Within HSE06-D3(BJ)//r2SCAN+rVV10, the reaction SiHCl3(g) → SiCl3* + H* (dissociative adsorption) at the two atoms of one dimer (bare Ge and bare Ge) on adsorbate-free Ge(001)-(2×1) (2.56 nm² cell) (remark: not checked against measurements) is found to have an energy of adsorption before reaction, with negative values for bound states of -0.67 eV and an overall reaction energy, from the separated reactants to the product of -1.94 eV.

The reaction O-H* + Hf(NEtMe)4 → O-Hf(NEtMe)3* + HNEtMe (first ligand exchange) on α-cristobalite SiO2(101) with 4.9 single silanols per nm² (1.63 nm² cell) was studied in r2SCAN+rVV10 (remark: not checked against measurements; other bonds change too), where its energy change on going from the separated reactants to the separated products equals -2.66 eV, its reaction energy to the adsorbed product state, referenced to the separated reactants, before desorption equals -2.96 eV and its energy cost of desorbing the gaseous product from the surface equals 0.29 eV.

Within r²SCAN, an O atom (bonded to 3 In and 1 Ga; 2.40 Å from the defect) at interstitial H (charge -1; as H on metal; nearest metals In at 1.9 Å, In at 2.0 Å, In at 2.4 Å, Ga at 2.7 Å and Ga at 3.2 Å) in indium gallium oxide (amorphous, 2 In per 1 Ga) (remark: not checked against measurements; a learned potential made the glass; usually not the lowest form at this charge; without the cell's charged background, about 0.2 eV higher per unit of positive charge; with the core hole its sign may differ) is found to have an initial-state O 1s core-level shift (CLS) from the mean O binding energy in the defect-free film of -0.01 eV and an initial-state chemical shift of the O 1s XPS binding energy from the same atom's defect-free value of -0.11 eV.

Within scalar-relativistic Hartree-Fock, the hydrogen–gallium neutral-atom pair in isolation (lowest electronic state found, relative to the separate atoms) (remark: not checked against measurements) is found to have an interaction potential at an internuclear distance of 1.2 Å of 0.193 eV and an interaction potential at an internuclear distance of 1.3 Å of -0.886 eV.

An O atom (bonded to 1 In and 3 Zn; 3.06 Å from the defect) at an O vacancy holding one H (charge +1; as H on metal; the missing O was bonded to 4 Zn; nearest metals Zn at 2.0 Å, Zn at 2.0 Å, Zn at 2.0 Å, Zn at 3.0 Å and Zn at 3.4 Å) in amorphous In-Ga-Zn oxide (In:Ga:Zn = 1:1:4) was studied in LAK on r2SCAN geometries (remark: such values missed their lab check; a learned potential made the glass), where its ¹⁷O quadrupolar coupling constant C_Q equals 4.36 MHz.

the aqueous cleavage of the Si-O bond of Si(OPO(OH)2)(OSiH3)2-OSiH3 (a cluster model of SiO2) by OH⁻ (3 further explicit waters, etchant at 1 mol/L, associative path) was studied in ωB97M-V/SMD//B3LYP-D4 (remark: this method missed its lab check), where its electronic energy of the pre-reaction complex with respect to the separated reactants equals -161.9 kJ/mol, its electronic energy of the first transition structure (Si–O formation accompanied by H transfer) measured from the reactants at infinite separation equals -126.8 kJ/mol, its electronic energy of the intermediate adduct with respect to the isolated reactants equals -149.8 kJ/mol, its electronic energy of the second transition state (Si–O bond breaking with hydrogen transfer) with respect to the isolated reactants equals -121.5 kJ/mol and its product complex (PC) electronic energy relative to infinitely separated reactants equals -163.1 kJ/mol.

Within RPBE//r2SCAN+rVV10, the removal of one surface atom as AlF3(g) on initially bare RuAl(110), after adsorbing 8.0 F per nm² (1.00 nm² cell) (remark: not checked against measurements; a rebuilt layer, which a real surface needn't reach; an upper bound; r2SCAN+rVV10's magnetism here may be an artefact) is found to have a ΔE_rem (minimum over sites found, any ligands supplied by the surface) of 2.89 eV.

Within r2SCAN+rVV10//rev-vdW-DF2, the reaction Ni(dmap)2* → Ni(CH3N(CH3)CH2C(CH3)O)(dmap)* + H* on Ni/Si-terminated NiSi(111) (dmap: 1-dimethylamino-2-propoxide) (remark: the same calculation in rev-vdW-DF2 missed its lab check) is found to have an E_a from the adsorbed reactant of 1.03 eV and a saddle-point energy with respect to the gaseous reactant of -1.98 eV.

A vacancy of Si in HfSiO4 (I41/amd) (charge -1, spin 1/2, about C1 symmetry, nucleus: Si with 4 O at 1.63 Å, 2.91 Å from the atom with the most spin) was studied in DD-PBE0 on HSE06 geometries, where its spin density integrated over the atom's Voronoi cell equals 0.000 electrons.

AlN(10-10), with one NH2 on each top Al and one H on each top N, after adsorbing 2.2 HF per nm² (0.93 nm² cell) was studied in r2SCAN+rVV10, where its average Bader charge on added H atoms coordinated to 1 N equals 0.42 e and its d_H-N (avg.), added H bound to 1 N equals 1.027 Å.

restructured a-HfO₂ with F after adsorption of 1.7 HF molecules per nm² (1.20 nm² cell) was studied in HSE06//r2SCAN+rVV10 (remark: a rebuilt layer, which a real surface needn't reach; one patch of a glass that a learned potential made), where its vacuum-level shift ΔE_vac from the unmodified surface, with the slab-interior potential as reference equals -0.77 eV.

Within scalar-relativistic PBE0, an isolated pair of neutral Zn and Se atoms (lowest electronic state found, head-on collision, by centre-of-mass energy) (remark: not checked against measurements) is found to have a r_min(E = 1 eV) of 1.762 Å, a r_min(E = 3 eV) of 1.660 Å, a r_min(E = 10 eV) of 1.477 Å, a r_min(E = 30 eV) of 1.258 Å, a r_min(E = 100 eV) of 1.005 Å and a r_min(E = 300 eV) of 0.798 Å.

the gas-phase reaction [Mg(NHMe)2]2 → 2 Mg(NHMe)2 was studied in CCSD(T)//PBE0-D3(BJ) (remark: not checked against measurements), where its reaction enthalpy for dissociation at 298 K equals 260.2 kJ/mol.

Within r2SCAN on r2SCAN+rVV10 geometries, a Ta atom (in C8H24N4Ta; bonded to 4 N, and to Mo of the surface) of the adsorbed product of the step Ta(NMe2)5 → Ta(NMe2)4* + NMe2* on pristine molybdenum (110) substrate (coverage 0.89 per nm²) (remark: the product may have lower forms) is found to have a ground-state QTAIM charge of Ta of 1.92 e, a q_Bader(Ta) with the core hole (hole charge included) of 1.41 e and a ΔN_Bader of the adsorbate (core-hole state minus ground state, overestimates charge transfer) of 1.21.

Within HSE06-D3(BJ)//r2SCAN+rVV10, the etch step (*N)2(*NCl)GaCl → the surface without it + GaCl(g) (GaCl leaving; once the site has reacted with 1 Cl2) on bare (101̄0) surface of GaN (0.99 nm² cell) (remark: not checked against measurements) is found to have a net energy change of the reaction ending in isolated products of 7.04 eV.

Within ωB97M-V//ωB97X-D3(BJ), the gas-phase dissociation Zn(vinyl)2 → Zn(vinyl) + C2H3 (remark: not checked against measurements) is found to have a ΔE_diss(0 K) of 3.53 eV.

Within GGA-PBEsol, the F–vacancy pair moving on the O sublattice in cassiterite (SnO₂) (path: the lowest for long-range travel, charge +3) (remark: the pair may not be bound; not checked against measurements) is found to have a migration energy ΔE_m of 1.36 eV.

Within rev-vdW-DF2, the reaction NH3* + O* → NH2* + OH* on Ru(0001) (remark: not checked against measurements) is found to have an energy change of the surface reaction, each species adsorbed on its own of 0.55 eV.

Within rev-vdW-DF2, TaBr3 adsorbed on Si-terminated TaSi2(10-12) (remark: this method missed its lab check; the surface itself rearranges) is found to have an adsorption energy (negative values indicate binding) of -4.66 eV and an E_form (ref. Ta(s), HBr(g), H₂(g)) of -4.51 eV.

Within a collision-limit estimate on PBE0-D3(BJ), the gas-phase reaction [Zn(NH2)2]2 → 2 Zn(NH2)2 (remark: not checked against measurements) is found to have an upper limit of log10 k∞ (k∞ in s⁻¹) at 200 °C of 3.7, an upper limit of log10 k∞ (k∞ in s⁻¹) at 300 °C of 6.4 and an upper limit of log10 k∞ (k∞ in s⁻¹) at 400 °C of 8.2.

Ga-doped antipolar orthorhombic Pbca Hf₀.₅Zr₀.₅O₂ with 12.5% Ga on the cation sites and 3.12% charge-compensating O vacancies on the O sites (stress-free, one quasi-random Hf14Zr14Ga4O62 cell) was studied in LDA (remark: not checked against measurements), where its min(a_pc, b_pc, c_pc) equals 4.954 Å, its intermediate pseudo-cubic cell parameter equals 5.001 Å and its length of the longest pseudocubic cell edge equals 5.150 Å.

the aqueous cleavage of the Si-O bond of Si(CH3)(OCH3)(CH2OC(O)(C(CH3)(=CH2)))-OCH3 by OH⁻ (3 further explicit waters, etchant at 1 mol/L, associative path) was studied in PBE0-D3(BJ)/SMD//B3LYP-D4 (remark: this method missed its lab check; the change with temperature is unreliable), where its log₁₀(k_TST/s⁻¹) per bond (80 °C, [etchant] = 1 M) equals 2.0.

the entrance-channel complex of the gas-phase MoCl₄ + Zn(C₂H₅)₂ → Mo(C₂H₅)Cl₃ + Zn(C₂H₅)Cl exchange reaction (triplet) was studied in ωB97X-D3(BJ), where its spin density summed over the first reactant's atoms equals 1.93.

loss of one F atom from adsorbed SiFCH₃ to the surface, forming SiCH₃* and F*, on Si-terminated NbSi₂(101̄2) was studied in optB88-vdW//rev-vdW-DF2 (remark: not checked against measurements), where its energy change of the surface reaction, each species adsorbed on its own equals -0.32 eV.